F-adsorbed Si(111) (θ = 7.8 F/nm², clean starting surface: 2×2 with adatoms and rest atoms), reaction 1/2 F2(g) → F(surface), 1.53 nm² cell / r²SCAN+rVV10 (remark: this method missed its lab check on metals; a rebuilt layer, which a real surface needn't reach) / mean energy change of the reaction on going from zero to this coverage: -4.73 eV / average ΔE of reaction over the coverage range from 5.2 per nm² to the present coverage: -4.63 eV
rearranged form of bare β-Si3N4(0001), after replacing 2.0 N per nm² by 3 Br each, reaction N(surface) + 3 HBr(g) → 3 Br(surface) + NH3(g), 1.50 nm² cell / HSE06//r²SCAN+rVV10 (remark: not checked against measurements; a rebuilt layer, which a real surface needn't reach; its edge-sharing tetrahedra may be unusually reactive) / mean energy change of the reaction on going from zero to this coverage: -6.87 eV / average ΔE of reaction over the coverage range from 1.3 per nm² to the present coverage: -7.22 eV
initially bare Mo(211), after adsorbing 16.5 Br per nm², reaction HBr(g) → Br(surface) + 1/2 H2(g), 0.97 nm² cell / r²SCAN+rVV10 (remark: this method missed its lab check; a rebuilt layer, which a real surface needn't reach; r2SCAN+rVV10's magnetism here may be an artefact) / mean energy change of the reaction on going from zero to this coverage: -1.18 eV
H-terminated Ge(111) (one H per top Ge atom) with 2.4 H per nm² replaced by Cl, reaction H(surface) + 1/2 Cl2(g) → Cl(surface) + 1/2 H2(g), 1.25 nm² cell / rev-vdW-DF2//r²SCAN+rVV10 (remark: r2SCAN+rVV10 missed its lab check on metals) / mean energy change of the reaction on going from zero to this coverage: -1.62 eV
initially bare Ta(110), after adsorbing 3.3 O per nm², reaction O(g) → O(surface), 0.92 nm² cell / RPBE//r²SCAN+rVV10 (remark: r2SCAN+rVV10 missed its lab check) / mean energy change of the reaction on going from zero to this coverage: -7.55 eV
diamond(100)-(2×1), with one H on each dimer atom, after adsorbing 2.0 O per nm², reaction 1/2 O2(g) → O(surface), 1.01 nm² cell / HSE06//r²SCAN+rVV10 (remark: r2SCAN+rVV10 missed its lab check on metals; a rebuilt layer, which a real surface needn't reach) / mean energy change of the reaction on going from zero to this coverage: -1.65 eV / average ΔE of reaction over the coverage range from 1.0 per nm² to the present coverage: -1.73 eV
Ir(100) + 6.8 N/nm² (adsorbed on the bare surface), reaction 1/2 N2(g) → N(surface), 1.18 nm² cell / RPBE//r²SCAN+rVV10 (remark: r2SCAN+rVV10 missed its lab check) / mean energy change of the reaction on going from zero to this coverage: 0.19 eV / average ΔE of reaction over the coverage range from 3.4 per nm² to the present coverage: 0.29 eV
(101̄0) surface of GaN, capped with one OH per top-layer Ga and one H per top-layer N, in which 1.0 OH per nm² have been replaced by F, reaction OH(surface) + 1/2 F2(g) → F(surface) + 1/2 O2(g) + 1/2 H2(g), 0.99 nm² cell / HSE06//r²SCAN+rVV10 (remark: not checked against measurements) / mean energy change of the reaction on going from zero to this coverage: -0.57 eV
fluorinated monoclinic ZrO2(001), with 7.5 bridging F per nm², after replacing 1.9 O per nm² by 2 F each, reaction O(surface) + 2 HF(g) → 2 F(surface) + H2O(g), 1.07 nm² cell / (RPA+rSE)@PBEsol//r²SCAN+rVV10 (remark: not checked against measurements; a rebuilt layer, which a real surface needn't reach; rSE may overbind here) / mean energy change of the reaction on going from zero to this coverage: -1.89 eV
O-adsorbed InP(110) (θ = 2.0 O/nm², initially adsorbate-free surface), reaction 1/2 O2(g) → O(surface), 1.47 nm² cell / r²SCAN+rVV10 (remark: this method missed its lab check on metals; a rebuilt layer, which a real surface needn't reach) / mean energy change of the reaction on going from zero to this coverage: -2.87 eV / average ΔE of reaction over the coverage range from 0.7 per nm² to the present coverage: -3.45 eV
Pd(111) + 11.4 O/nm² (adsorbed on the bare surface), reaction H2O(g) → O(surface) + H2(g), 0.79 nm² cell / RPBE//r²SCAN+rVV10 (remark: r2SCAN+rVV10 missed its lab check; a rebuilt layer, which a real surface needn't reach; its electronic state is in doubt; r2SCAN+rVV10's magnetism here may be an artefact) / mean energy change of the reaction on going from zero to this coverage: 2.00 eV
SrO-terminated tetragonal SrTiO₃ (001), bare before modification, with 0.8 O/nm² substituted by 2 Cl each, reaction O(surface) + Cl2(g) → 2 Cl(surface) + 1/2 O2(g), 1.21 nm² cell / r²SCAN+rVV10 (remark: not checked against measurements) / mean energy change of the reaction on going from zero to this coverage: -3.06 eV